First-principles data

At the PBEsol on HSE06 geometries level, a substitutional Mo atom in cubic diamond (carbon) (charge -1, spin 1/2, about D2d symmetry, nucleus: C with 4 C at 1.54 to 1.56 Å, 2.96 Å from the atom with the most spin, mean of 4 alike) shows a carbon-13 contact hyperfine coupling of 2.44 MHz, an anisotropic ¹³C HFC A$_{aniso}$ (A∥ = A$_{iso}$ + 2A_aniso) of 0.73 MHz and a Voronoi atomic spin population ρ of 0.005 electrons.
According to DD-PBE0 on HSE06 geometries, the Ti–Si complex ($\mathrm{Ti_{Si}}$–$\mathrm{Si_{C}}$) in 4H-carborundum (No. 186) (4H polytype, charge +1, spin 1/2, on the quasi-cubic site of C and the quasi-cubic site of Si, about C3v symmetry, nucleus: C with 3 Si at 1.86 to 1.90 Å and 1 Ti at 1.97 Å, 3.02 Å from the atom with the most spin, mean of 3 alike) has a carbon-13 contact hyperfine coupling of 6.05 MHz, an anisotropic ¹³C HFC A$_{aniso}$ (A∥ = A$_{iso}$ + 2A_aniso) of 4.57 MHz and a Voronoi atomic spin population ρ of 0.041 electrons.